[MACE-MPA-0 (machine-learned potential)] InGaSb2 (Cm): energy relative to the Cm order with 58% unlike pairs = 9.130 meV/atom
[r2SCAN] ordered Mg0.5Zn0.5Te (Cm) (remark: doubtful: it includes the strain energy of another functional's geometry): energy relative to the Cm order with 58% unlike pairs = 7.007 meV/atom
[vdW-DF-C09] Sn4Se5S3 (P3m1) (remark: doubtful: it includes the strain energy of another functional's geometry): energy relative to the Cm order with 58% unlike pairs = 2.459 meV/atom